Simulation summary

MgNi2O3 [No. 164], -1% biaxial strain in the (0001) plane by DFT-PBEsol (remark: doubtful: the gap is so narrow that the bands may be inverted) → orientationally averaged effective hole mass (harmonic average) 1.392 m0
Be4S7SeZn4 [No. 156] by PET-OMat-S (machine-learned potential) → G_VRH 40.12 GPa, VRH Young's modulus 102.2 GPa, c11 125.8 GPa, c12 48.31 GPa, c13 40.19 GPa, c33 171.6 GPa
O2SnSr [No. 99] by r2SCAN+rVV10 → volume per atom 17 A^3/atom
FePt2Ni9 [Cmmm] by DFT-PBE → volume per atom 12 A^3/atom
ordered W0.5Mo0.5Te2, 2D slab by DFT-PBEsol → electronic density of states at the Fermi level N(E_F) 0.189 states/eV per atom
C2Mo3N2Nb [No. 156] by DFT-PBEsol → electronic density of states near the Fermi level (within about 0.2 eV) 0.276 states/eV per atom
Hf2N4NbTi [No. 160], -2% biaxial strain in the (0001) plane by DFT-PBEsol (remark: doubtful) → energy relative to the unstrained structure 13.60 meV per atom
3R-S2W, -0.75% biaxial strain in the (0001) plane by HSE06@PBE → theoretical VBM–CBM gap 1.4 eV [measured: unstrained S2W (3R, R3m): optical gap = 2.07 eV]